Calculated properties

Formula	Space group	Case	Method	Remark	Theoretical band gap [eV]	expt.
orthorhombic PtSi	Pnma	(010) surface, 3.6 Å film	r2SCAN+SOC	-	0.00	bulk PtSi (B31, Pnma): band gap 0 eV (a metal, no gap)
epsilon-TaN	P-62m	(10-10)-oriented surface, 11.9 Å film	r2SCAN+SOC	-	0.00	bulk TaN (ε, hexagonal, P-62m): band gap 0 eV (a metal, no gap)
HgCd5S6	Cm	(0 1 0)-oriented surface, 6.3 Å film	LDA	-	1.62	-
PdNiInSb	Pmn21	(100) surface, 5.5 Å film	PBEsol	-	0.00	-
ReMo2TiS8	Pmm2	-	GFN1-xTB (tight binding)	doubtful: it relaxed to a cell whose proportions differ from the given one's by over 8%	0.00	-
tetragonal InTlTe2	I4/mcm	(1 0 0)-oriented surface, 12.6 Å film	HSE06@PBE	-	1.30	bulk InTlTe2 (I4/mcm): band gap 0.86 eV (indirect)
V2N3	P-3m1	(10-10) surface, 7.2 Å film	PBEsol	-	0.00	-
ZnCd2SSe2	I-4m2	(1 0 0)-oriented surface, 4.2 Å film	HSE06@PBE	-	2.86	-